Relaxed structures from a DFT study of these cases:
- C on O's site with added H near the interface of amorphous Al2O3 on amorphous InGaZnO4
- C on O's site near the interface of amorphous Al2O3 on amorphous InGaZnO4

They can include metastable forms and reference structures, such as a clean host or a free molecule. Learned potentials proposed many of the starting structures, and made any amorphous part.

A periodic cell (Al52CGa20HIn20O157Zn20, charge +5), relaxed in r2SCAN:
271
Lattice="11 0 0 0 11 0 0 0 25.6374" pbc="T T T"
Ga 8.275 3.716 0.289
O 7.508 9.431 0.28
O 0.259 9.876 0.287
In 2.563 3.903 0.463
Zn 6.89 0.216 0.675
Zn 3.507 0.5 0.704
O 5.629 7.159 0.7
In 9.371 9.052 1.034
Ga 5.66 5.264 1.06
In 10.885 6.097 1.054
In 3.528 7.446 1.149
O 5.788 3.206 1.163
O 8.946 5.263 1.162
O 1.354 7.648 1.22
O 3.801 5.301 1.465
O 9.078 2.614 1.579
Zn 10.966 2.849 1.599
O 3.049 2.154 1.742
O 3.274 9.844 1.733
O 0.421 0.939 1.769
Zn 1.409 9.573 1.878
O 0.97 4.429 2.095
O 5.778 0.256 2.416
Ga 5.631 2.093 2.541
O 9.684 7.485 2.537
O 8.764 10.552 2.47
O 6.372 5.565 2.85
Zn 8.383 5.901 2.931
Ga 10.339 0.259 3.065
O 4.191 7.674 3.195
Zn 8.748 2.905 3.411
Ga 2.753 2.037 3.526
O 0.369 9.668 3.56
In 4.217 9.871 3.572
Ga 1.609 4.864 3.725
O 7.045 2.182 3.769
O 4.513 2.71 3.925
Zn 4.922 4.709 3.87
Ga 10.723 7.886 4
O 1.056 6.577 4.063
In 7.341 10.911 4.076
In 5.983 7.329 4.289
O 10.039 1.428 4.444
O 9.447 4.4 4.42
O 2.866 0.45 4.478
O 1.577 3.136 4.519
Zn 2.884 7.144 4.546
O 5.963 9.407 4.574
O 3.206 5.173 4.72
O 7.925 6.88 4.875
Zn 1.454 10.058 5.142
O 2.988 8.918 5.287
Ga 5.883 2.518 5.396
Zn 10.774 3.191 5.367
O 6.142 4.365 5.459
O 8.678 10.012 5.484
O 10.634 8.044 5.815
O 6.753 0.981 5.9
In 8.182 5.025 5.942
O 5.015 6.872 6.168
In 9.789 0.488 6.406
Zn 3.204 0.848 6.406
In 2.767 3.939 6.489
In 8.618 8.206 6.541
O 4.365 2.419 6.588
Zn 0.223 6.494 6.829
O 0.695 10.627 6.816
O 0.82 4.686 6.897
O 9.836 2.56 6.987
In 3.958 8.364 7.08
O 1.86 2.151 7.327
Zn 5.582 5.341 7.287
O 9.22 6.312 7.379
O 4.287 10.493 7.456
In 6.515 10.802 7.541
O 7.341 4.271 7.731
O 1.817 7.679 7.66
O 6.991 8.801 7.813
Ga 0.849 9.237 8.03
O 8.576 0.329 8.16
O 4.02 4.434 8.22
In 8.155 2.455 8.406
Ga 4.539 2.614 8.534
In 0.235 3.342 8.482
O 6.156 1.683 8.552
Zn 1.719 0.898 8.774
O 10.208 8.96 8.808
Zn 8.287 5.501 8.982
O 5.985 6.117 9.165
O 4.164 8.37 9.249
O 2.013 10.037 9.312
Ga 3.914 10.31 9.339
O 9.385 3.859 9.55
Zn 2.292 7.327 9.51
O 10.991 1.331 9.574
O 3.545 1.29 9.654
In 6.382 8.123 9.685
In 9.51 10.847 10.04
O 5.67 10.362 10.137
O 1.525 3.345 10.189
Ga 4.816 5.099 10.155
O 8.3 6.967 10.284
Ga 10.015 7.74 10.261
O 4.986 3.274 10.378
O 0.556 6.73 10.358
Zn 6.162 1.337 10.505
O 8.079 1.465 10.524
O 3.278 6.169 10.7
Ga 0.572 1.85 11.312
Ga 3.559 2.408 11.357
In 1.438 5.031 11.437
O 9.48 9.151 11.36
In 8.889 3.045 11.498
Ga 4.427 7.167 11.876
O 5.913 8.352 11.941
O 10.437 0.485 12.006
O 5.508 5.699 11.95
Zn 7.596 6.341 12.083
O 5.04 1.212 12.22
O 2.146 1.312 12.189
O 10.801 3.275 12.235
Zn 5.589 10.285 12.157
O 3.044 3.882 12.385
O 8.086 4.566 12.47
Ga 10.366 9.829 12.829
O 3.469 7.872 13.193
O 0.684 8.482 13.24
O 0.533 5.47 13.296
Zn 4.438 4.659 13.403
Ga 2.332 9.249 13.51
C 2.031 1.276 13.609
O 7.818 1.994 13.619
O 8.146 7.383 13.625
Ga 5.946 1.822 13.725
Ga 6.693 8.367 13.907
H 3.024 1.475 14.019
O 5.886 3.6 13.97
Al 0.079 3.834 13.96
O 6.283 10.173 14.048
O 1.635 10.948 13.951
Al 7.684 3.931 14.059
O 1.117 2.146 14.164
Al 0.61 6.942 14.247
O 9.593 10.123 14.456
O 9.429 3.624 14.722
In 9.237 1.147 14.963
O 7.303 5.395 15.04
O 4.122 5.694 15.137
O 3.095 9.25 15.188
O 1.992 6.744 15.287
O 10.252 7.26 15.277
Al 3.679 7.525 15.337
O 5.652 7.606 15.286
O 5.287 1.366 15.415
Al 8.626 6.532 15.543
O 3.087 3.385 15.748
O 0.717 4.194 15.682
Al 6.167 10.868 15.736
Al 9.862 8.954 15.793
Al 2.423 5.053 15.893
Al 5.749 5.719 15.88
Al 1.997 10.392 15.947
Al 1.425 2.508 16.081
O 8.218 8.256 16.198
O 7.8 0.289 16.27
O 2.284 1.018 16.352
O 10.579 1.936 16.41
Al 4.589 2.755 16.44
O 0.414 9.661 16.39
Al 9.762 3.625 16.609
O 5.686 4.125 16.782
O 5.514 9.672 16.82
O 8.95 5.244 16.901
Al 6.624 8.216 16.988
O 8.061 2.84 17.114
O 3.817 7.612 17.238
O 6.592 6.408 17.383
Al 7.322 4.44 17.487
O 2.346 5.263 17.663
O 2.68 10.114 17.69
Al 7.849 1.211 17.809
Al 4.151 9.235 17.866
O 4.253 1.966 17.962
O 1.507 2.641 18.018
Al 2.603 1.096 18.212
Al 0.863 9.574 18.167
O 10.288 3.576 18.409
Al 2.646 6.844 18.353
O 6.44 0.551 18.634
O 1.304 7.929 18.555
Al 10.863 1.841 18.671
Al 1.16 4.33 18.688
O 6.818 8.511 18.736
O 10.168 9.132 18.715
O 0.868 0.256 18.81
O 9.3 0.879 18.754
O 0.136 5.738 19.049
O 7.518 4.734 19.238
Al 7.214 6.759 19.157
Al 9.45 5.039 19.291
O 8.943 6.807 19.351
Al 10.648 7.452 19.354
Al 5.093 1.521 19.497
O 4.534 9.303 19.624
Al 9.424 10.372 19.711
Al 6.359 9.961 19.815
O 3.299 0.881 19.909
O 3.45 6.695 19.913
O 1.96 4.2 20.322
O 5.949 6.359 20.34
O 0.443 1.957 20.433
O 5.993 2.791 20.469
O 7.941 10.262 20.56
Al 0.956 0.225 20.739
Al 6.139 4.602 20.791
Al 4.836 7.732 20.754
O 2.027 9.751 20.844
O 5.522 0.336 20.882
O 9.747 4.652 20.987
Al 3.731 10.452 20.963
Al 2.956 5.467 21.079
O 0.049 7.498 21.081
O 10.406 10.447 21.122
Al 1.33 2.996 21.484
O 6.191 8.761 21.451
O 4.388 4.578 21.659
Al 6.581 1.627 21.838
Al 0.03 5.77 21.842
Al 1.629 8.17 21.795
O 3.592 8.209 22.017
O 1.806 6.272 22.143
Al 7.566 9.609 22.162
O 8.243 2.308 22.281
O 7.167 4.835 22.308
Al 8.835 4.15 22.419
O 0.988 0.5 22.549
O 2.705 2.443 22.517
O 0.467 3.977 22.632
O 3.842 10.9 22.774
Al 4.144 3.366 22.925
Al 10.595 10.247 22.89
O 6.95 0.081 23.046
O 9.042 9.069 23.006
O 5.591 2.371 23.149
O 9.759 5.904 23.125
Al 2.465 0.844 23.325
O 0.771 8.881 23.309
Al 6.56 5.742 23.712
O 5.001 6.42 23.665
Al 4.1 7.881 23.664
Al 9.245 7.444 23.753
Al 5.312 10.798 23.767
Al 8.679 1.672 23.891
O 9.992 0.503 24.234
O 9.316 3.498 24.228
O 7.555 7.146 24.227
Al 0.104 3.896 24.311
O 5.314 9.097 24.277
O 4.053 3.472 24.701
O 2.804 8.015 24.84
O 2.139 0.49 24.987
Al 5.693 2.609 25.02
Al 1.03 8.385 25.03
O 6.69 4.595 25.114
O 7.474 1.926 25.201
O 0.992 5.129 25.182
O 10.248 7.645 25.229
Al 6.497 8.179 25.222
O 5.16 0.781 25.27
O 0.619 2.554 25.353
Al 0.437 0.708 25.512

A periodic cell (Al52CGa20HIn20O157Zn20, charge +7), relaxed in r2SCAN:
271
Lattice="11 0 0 0 11 0 0 0 25.6374" pbc="T T T"
Ga 8.292 3.722 0.283
O 7.537 9.459 0.289
O 0.254 9.897 0.28
In 2.56 3.92 0.473
Zn 6.916 0.244 0.677
Zn 3.501 0.593 0.702
O 5.668 7.207 0.765
Ga 5.67 5.269 0.995
In 10.9 6.12 1.045
O 8.971 5.28 1.126
In 3.502 7.431 1.119
In 9.389 9.066 1.062
O 5.782 3.192 1.167
O 1.352 7.677 1.236
O 3.829 5.312 1.427
O 9.086 2.621 1.566
Zn 10.976 2.861 1.619
O 3.227 9.99 1.744
O 0.408 0.945 1.78
O 3.005 2.217 1.767
Zn 1.399 9.612 1.877
O 0.94 4.466 2.125
O 5.793 0.255 2.413
O 8.768 10.553 2.497
Ga 5.664 2.091 2.553
O 9.763 7.502 2.553
O 6.402 5.503 2.747
Zn 8.488 5.848 2.911
Ga 10.335 0.271 3.082
O 4.099 7.755 3.091
Zn 8.763 2.873 3.396
In 4.179 9.91 3.543
Ga 2.761 2.084 3.55
O 0.396 9.699 3.605
Zn 4.89 4.687 3.732
O 7.068 2.155 3.79
Ga 1.546 4.891 3.758
In 6.053 7.37 3.796
O 4.539 2.671 3.949
Ga 10.794 7.922 4.023
In 7.306 10.942 4.08
O 1.044 6.58 4.289
O 10.036 1.47 4.447
O 9.474 4.399 4.364
O 5.942 9.382 4.528
O 2.894 0.534 4.562
O 1.56 3.118 4.59
O 3.199 5.106 4.581
Zn 3.027 7.091 4.645
O 7.918 6.843 4.67
Zn 1.548 10.166 5.126
O 6.169 4.358 5.301
O 3.003 8.937 5.296
Ga 5.889 2.526 5.433
Zn 10.717 3.234 5.444
O 8.637 10.038 5.458
O 5.02 6.912 5.59
In 8.15 4.988 5.838
O 10.509 8.084 5.871
O 6.755 1.01 5.964
In 8.371 8.153 6.305
In 9.749 0.522 6.358
In 2.672 3.919 6.437
Zn 3.185 0.932 6.484
O 4.419 2.568 6.691
In 4.572 8.567 6.676
O 0.659 4.485 6.847
Zn 5.444 5.434 6.752
Zn 0.053 6.302 6.821
O 0.655 10.634 6.788
O 9.882 2.497 7.109
O 9.047 6.327 7.279
O 4.394 10.63 7.322
Ga 0.318 8.952 7.436
O 3.645 5.313 7.535
O 6.69 8.701 7.47
O 7.419 4.076 7.562
In 6.611 10.819 7.621
O 1.292 7.493 7.798
O 2.284 2.164 7.913
O 8.57 0.39 8.126
In 8.086 2.44 8.514
Ga 4.355 2.236 8.598
In 0.127 3.325 8.62
O 6.017 6 8.627
O 9.934 9.13 8.682
O 6.101 1.622 8.842
Zn 8.077 5.484 8.844
O 4.083 8.324 8.79
Ga 4.218 10.108 9.132
Ga 4.4 5.344 9.185
Zn 1.769 1.129 9.543
Zn 1.796 7.054 9.546
In 6.165 7.898 9.537
O 3.712 0.738 9.78
O 4.183 3.596 9.847
O 9.234 4.011 9.809
O 5.991 10.007 9.812
O 10.951 1.551 9.881
O 1.555 10.111 9.899
In 9.684 10.95 9.871
O 1.119 4.347 10.135
Ga 9.672 8.008 10.126
O 8.097 7.079 10.16
O 3.179 6.028 10.378
O 0.011 6.89 10.466
O 8.175 1.3 10.566
Zn 6.341 0.717 10.669
Ga 2.704 3.964 10.974
C 2.02 9.626 10.959
O 2.209 8.394 11.146
O 5.64 6.776 11.325
In 10.622 5.169 11.42
O 9.586 9.439 11.391
O 2.217 2.178 11.517
In 8.714 2.844 11.699
Zn 3.692 1.036 11.785
Zn 7.356 6.314 11.946
Ga 4.015 6.392 12.017
O 2.363 10.382 12.023
O 5.437 1.179 12.281
H 8.111 8.619 12.394
O 10.572 3.329 12.457
O 3.372 4.712 12.533
O 8.269 4.748 12.488
Ga 0.773 1.895 12.596
O 7.854 7.937 13.04
O 10.676 0.526 13.06
Ga 10.361 9.711 13.061
Ga 2.477 8.871 13.242
O 3.72 7.563 13.365
O 0.173 5.65 13.475
O 0.676 8.478 13.521
O 8.047 2.07 13.658
Ga 6.208 1.713 13.827
O 6.061 3.626 13.939
Zn 4.218 4.118 14.083
Al 7.785 4.164 14.137
O 1.138 2.637 14.222
Al 0.003 4.053 14.247
O 6.489 10.444 14.374
Ga 7.043 8.746 14.462
Al 0.5 6.996 14.556
O 9.409 9.843 14.632
In 9.386 0.977 14.935
O 3.079 9.354 14.942
O 9.371 3.863 14.978
O 7.435 5.7 15.041
Al 3.756 7.572 15.284
O 4.191 5.76 15.361
O 2.014 6.8 15.397
O 5.714 7.721 15.41
O 5.478 1.538 15.562
O 3.226 3.47 15.723
O 10.178 7.268 15.704
O 0.784 4.348 15.931
Al 5.852 5.832 15.937
Al 6.276 0.035 16.022
Al 1.426 2.547 16.018
Al 2.476 5.154 16.038
Al 2.138 10.372 15.974
O 2.314 1.046 16.212
Al 8.614 6.496 16.155
O 8.067 8.326 16.216
Al 9.848 9.012 16.19
O 7.986 0.296 16.45
O 10.583 1.951 16.384
O 0.512 9.748 16.352
Al 4.684 2.818 16.537
Al 9.694 3.528 16.77
O 5.776 4.202 16.809
O 5.503 9.78 16.953
Al 6.486 8.257 17.107
O 8.041 2.824 17.339
O 8.904 5.141 17.257
O 3.862 7.72 17.282
O 6.728 6.453 17.447
Al 7.265 4.356 17.741
O 2.74 10.189 17.675
O 2.498 5.283 17.793
Al 7.937 1.201 17.967
O 4.274 2.023 18.007
O 1.559 2.636 17.994
Al 4.171 9.305 17.982
Al 0.919 9.629 18.127
Al 2.64 1.141 18.203
Al 2.707 6.907 18.4
O 10.112 9.146 18.43
O 10.342 3.523 18.506
O 1.339 7.998 18.547
O 6.455 0.573 18.669
Al 1.191 4.347 18.662
O 0.919 0.259 18.821
Al 10.933 1.836 18.767
O 6.803 8.534 18.822
O 9.387 0.875 18.868
O 0.135 5.765 18.875
Al 9.481 5.072 19.263
Al 7.235 6.808 19.285
O 8.975 6.871 19.336
Al 10.707 7.443 19.295
O 7.48 4.793 19.42
Al 5.105 1.549 19.548
O 4.549 9.344 19.709
Al 9.458 10.308 19.691
O 3.339 0.89 19.905
Al 6.372 9.989 19.899
O 3.449 6.766 19.978
O 1.921 4.257 20.336
O 5.939 6.414 20.423
O 0.515 1.931 20.479
O 5.991 2.828 20.49
O 7.991 10.245 20.576
Al 1.004 0.198 20.762
Al 4.84 7.777 20.836
O 5.559 0.376 20.923
Al 6.136 4.639 20.864
O 2.089 9.755 20.855
O 9.789 4.723 20.966
O 0.122 7.489 21.008
Al 3.758 10.495 21.011
Al 2.954 5.498 21.108
O 10.491 10.32 21.062
Al 1.338 3.035 21.506
O 6.206 8.813 21.507
O 4.38 4.604 21.689
Al 1.668 8.178 21.813
Al 6.602 1.677 21.869
Al 0.055 5.8 21.865
O 3.605 8.228 22.081
O 1.818 6.289 22.193
Al 7.593 9.645 22.206
O 8.269 2.344 22.268
O 7.192 4.867 22.341
Al 8.874 4.196 22.414
O 2.7 2.459 22.526
O 0.994 0.465 22.555
O 0.446 3.992 22.645
O 3.858 10.938 22.799
Al 10.612 10.232 22.885
Al 4.139 3.383 22.952
O 9.069 9.086 23.013
O 6.979 0.12 23.07
O 9.767 5.943 23.117
O 5.601 2.409 23.16
Al 2.458 0.861 23.341
O 0.774 8.861 23.304
Al 6.582 5.77 23.738
O 5.014 6.438 23.737
Al 4.119 7.905 23.715
Al 9.254 7.466 23.777
Al 5.331 10.823 23.791
Al 8.693 1.695 23.884
O 10.001 0.52 24.211
O 9.323 3.528 24.225
O 7.566 7.176 24.247
Al 0.108 3.908 24.331
O 5.332 9.124 24.304
O 4.051 3.475 24.719
O 2.802 8.051 24.856
O 2.129 0.523 24.996
Al 5.7 2.616 25.032
Al 1.026 8.409 25.039
O 6.699 4.602 25.116
O 7.488 1.947 25.195
O 1.012 5.143 25.186
O 10.258 7.663 25.24
O 5.17 0.807 25.282
Al 6.516 8.21 25.253
O 0.611 2.571 25.37
Al 0.425 0.726 25.517

A periodic cell (Al52CGa20HIn20O157Zn20, charge +7), relaxed in r2SCAN:
271
Lattice="11 0 0 0 11 0 0 0 25.6374" pbc="T T T"
Ga 8.3 3.712 0.284
O 7.549 9.445 0.296
O 0.263 9.881 0.293
In 2.574 3.911 0.475
Zn 6.915 0.226 0.665
Zn 3.503 0.56 0.697
O 5.665 7.199 0.749
Ga 5.684 5.27 1
In 10.914 6.104 1.039
O 8.986 5.266 1.128
In 3.517 7.43 1.135
In 9.399 9.047 1.073
O 5.795 3.18 1.172
O 1.365 7.659 1.244
O 3.842 5.302 1.438
O 9.094 2.606 1.566
Zn 10.985 2.843 1.618
O 3.247 9.95 1.743
O 0.42 0.929 1.79
O 3.014 2.192 1.755
Zn 1.412 9.593 1.887
O 0.957 4.447 2.119
O 5.81 0.222 2.414
Ga 5.685 2.058 2.543
O 8.796 10.521 2.524
O 9.784 7.482 2.561
O 6.431 5.513 2.748
Zn 8.51 5.835 2.92
Ga 10.362 0.247 3.102
O 4.139 7.733 3.115
Zn 8.774 2.859 3.396
Ga 2.783 2.063 3.538
In 4.205 9.883 3.546
O 0.427 9.679 3.624
Zn 4.924 4.671 3.725
Ga 1.584 4.88 3.74
O 7.089 2.113 3.784
O 4.561 2.652 3.932
In 6.089 7.352 3.855
Ga 10.82 7.898 4.029
In 7.333 10.91 4.097
O 1.077 6.56 4.288
O 9.483 4.39 4.356
O 2.922 0.501 4.542
O 10.06 1.461 4.455
O 1.584 3.102 4.581
O 3.232 5.087 4.572
O 5.955 9.372 4.561
O 7.963 6.845 4.708
Zn 3.064 7.068 4.666
Zn 1.575 10.144 5.154
O 6.216 4.34 5.277
O 3.023 8.903 5.342
Ga 5.921 2.511 5.412
Zn 10.735 3.228 5.429
O 8.668 10.02 5.488
O 5.068 6.869 5.64
In 8.183 4.979 5.852
O 10.559 8.046 5.882
O 6.789 1.007 5.987
In 9.745 0.548 6.372
Zn 3.286 0.905 6.438
In 2.695 3.886 6.415
In 8.418 8.146 6.374
O 4.457 2.575 6.657
In 4.599 8.52 6.724
O 0.683 4.468 6.847
Zn 5.501 5.368 6.799
Zn 0.086 6.29 6.834
O 0.652 10.632 6.797
O 9.799 2.568 7.085
O 9.079 6.288 7.309
O 4.416 10.601 7.344
Ga 0.317 8.948 7.442
O 3.655 5.303 7.5
O 6.713 8.672 7.519
O 7.34 4.128 7.584
In 6.608 10.789 7.632
O 2.374 2.11 7.873
O 1.209 7.474 7.955
O 8.551 0.421 8.12
In 7.991 2.453 8.485
Ga 4.285 2.226 8.589
In 0.007 3.454 8.633
O 9.867 9.113 8.594
O 5.971 6.001 8.743
O 6.021 1.613 8.845
O 4.094 8.318 8.823
Zn 8.024 5.507 8.879
Ga 4.322 5.337 9.174
Ga 4.222 10.097 9.166
Zn 1.715 1.18 9.48
In 6.17 7.898 9.636
Zn 1.761 7.091 9.7
In 9.682 0.025 9.843
O 3.622 0.683 9.827
O 10.908 1.66 9.783
O 4.057 3.593 9.838
O 9.222 4.099 9.825
O 5.997 10.019 9.828
O 1.295 10.224 10.022
O 1.072 4.523 10.122
Ga 9.674 8.053 10.09
O 8.145 7.066 10.164
O 3.24 6.122 10.425
O 8.122 1.395 10.502
Zn 6.314 0.729 10.684
O 0.03 7.098 10.86
Ga 2.605 3.988 11.003
C 1.872 9.785 11.036
O 2.285 8.583 11.145
O 9.552 9.523 11.226
In 10.505 5.197 11.446
O 2.092 2.208 11.527
O 5.781 6.944 11.549
In 8.686 2.869 11.706
Zn 3.621 1.146 11.786
Ga 4.132 6.388 12.046
Zn 7.594 6.62 12.112
O 2.131 10.508 12.138
O 5.376 1.216 12.273
O 10.568 3.307 12.434
H 0.416 7.797 12.407
O 3.398 4.715 12.51
O 8.322 4.828 12.488
Ga 0.629 1.743 12.578
O 10.344 0.483 12.928
Ga 9.72 9.563 13.045
O 8.334 8.099 13.197
Ga 2.45 8.888 13.201
O 0.55 8.273 13.292
O 3.639 7.537 13.364
O 0.16 5.585 13.497
O 7.998 2.138 13.643
Ga 6.164 1.82 13.783
O 6.05 3.711 13.912
Zn 4.192 4.127 14.081
Al 7.801 4.192 14.119
O 1 2.445 14.242
Al 10.99 3.966 14.222
O 6.534 10.359 14.298
Ga 7.115 8.669 14.409
Al 0.47 6.887 14.618
O 9.55 9.918 14.82
In 9.397 1.021 14.924
O 3.018 9.345 14.899
O 9.366 3.807 14.995
O 7.462 5.708 15.045
Al 3.741 7.563 15.265
O 4.181 5.758 15.36
O 2.004 6.793 15.409
O 5.732 7.699 15.37
O 5.442 1.514 15.487
O 3.226 3.444 15.692
O 10.206 7.249 15.773
Al 6.273 0.001 15.902
O 0.821 4.315 15.862
Al 5.856 5.822 15.911
Al 1.404 2.514 16.028
Al 2.483 5.132 16.033
Al 2.159 10.365 15.998
O 2.326 1.038 16.238
Al 8.618 6.506 16.181
O 8.096 8.312 16.267
Al 9.898 8.995 16.319
O 7.928 0.368 16.398
O 0.594 9.673 16.397
O 10.569 1.937 16.466
Al 4.685 2.789 16.511
Al 9.647 3.502 16.801
O 5.772 4.183 16.773
O 5.515 9.781 16.907
Al 6.495 8.254 17.081
O 8.89 5.13 17.263
O 3.865 7.727 17.265
O 8.011 2.826 17.388
O 6.704 6.435 17.443
Al 7.235 4.367 17.745
O 2.785 10.19 17.694
O 2.489 5.275 17.785
Al 7.902 1.182 17.955
O 4.298 2.012 17.997
O 1.568 2.639 17.991
Al 4.217 9.303 17.98
Al 2.656 1.145 18.207
Al 0.984 9.611 18.159
Al 2.728 6.897 18.395
O 10.124 9.136 18.399
O 10.339 3.521 18.514
O 1.358 7.978 18.589
O 6.452 0.541 18.704
Al 10.921 1.817 18.722
Al 1.187 4.336 18.672
O 0.929 0.251 18.814
O 9.371 0.847 18.838
O 6.768 8.525 18.81
O 0.128 5.755 18.874
Al 9.47 5.066 19.262
Al 7.224 6.807 19.283
O 8.969 6.876 19.322
Al 10.711 7.426 19.301
O 7.468 4.801 19.424
Al 5.114 1.541 19.554
O 4.548 9.343 19.718
Al 9.458 10.295 19.677
O 3.347 0.9 19.91
Al 6.371 9.985 19.908
O 3.467 6.747 19.973
O 1.921 4.247 20.339
O 5.946 6.414 20.442
O 0.504 1.926 20.454
O 6 2.823 20.493
O 7.998 10.212 20.572
Al 0.997 0.2 20.752
Al 4.841 7.773 20.844
O 2.086 9.756 20.848
O 5.558 0.372 20.944
Al 6.14 4.636 20.872
O 9.78 4.727 20.966
O 0.112 7.484 21.016
O 10.493 10.306 21.047
Al 3.757 10.497 21.011
Al 2.958 5.487 21.107
Al 1.329 3.018 21.499
O 6.203 8.811 21.517
O 4.382 4.59 21.69
Al 1.668 8.173 21.811
Al 6.608 1.672 21.87
Al 0.053 5.791 21.867
O 3.598 8.221 22.082
O 1.816 6.28 22.186
Al 7.599 9.632 22.209
O 8.275 2.333 22.27
O 7.197 4.853 22.348
Al 8.881 4.184 22.419
O 0.986 0.468 22.545
O 2.693 2.453 22.529
O 0.433 3.974 22.638
O 3.851 10.929 22.801
Al 10.614 10.223 22.878
Al 4.139 3.368 22.951
O 9.077 9.074 23.013
O 6.993 0.111 23.075
O 9.773 5.931 23.126
O 5.602 2.393 23.163
Al 2.45 0.852 23.34
O 0.783 8.861 23.305
Al 6.586 5.762 23.74
O 5.021 6.434 23.722
Al 4.123 7.899 23.716
Al 9.261 7.456 23.781
Al 5.334 10.82 23.781
Al 8.694 1.677 23.885
O 10.004 0.502 24.214
O 9.326 3.513 24.23
O 7.572 7.168 24.249
Al 0.113 3.887 24.33
O 5.338 9.121 24.302
O 4.058 3.466 24.719
O 2.81 8.04 24.862
O 2.127 0.499 24.993
Al 5.705 2.608 25.036
Al 1.036 8.402 25.041
O 6.704 4.596 25.122
O 7.491 1.934 25.197
O 1.023 5.121 25.18
O 10.27 7.652 25.242
Al 6.522 8.206 25.25
O 5.173 0.795 25.282
O 0.614 2.55 25.371
Al 0.426 0.708 25.523
